crystal & space group & functional & calculated bandgap energy [eV] \\
\hline
pyrochlore yttrium dititanate & - & PBE0 & 5.30 \\
AsTe & Fm-3m, no. 225 & r2SCAN+rVV10 & 0.00 \\